With r²SCAN, we obtain for Ca₂AgAu₃Si₂S₈ (P2, #3) an effective mass of electrons of 0.31 m_e.